crystal & space group & theory & shear modulus [GPa] & Young's modulus [GPa] \\
\hline
monoclinic CaSe4Tb2 & P2/m & r²SCAN+rVV10 & 32 & 78 \\
orthorhombic CdHg2SeTe2 & Cmc21 & DFT-r2SCAN & 14 & 37 \\